First-principles data

1T-NbS$_2$, Si-for-S substitution (Si$_{\mathrm{S}}$), 5.56% Si doping; r2SCAN+D3(BJ); lattice constant a 3.370 Å; lattice constant c 5.780 Å; mean distance from the doped site to its 3 nearest neighbours 2.564 Å; change in volume per atom -1.708 %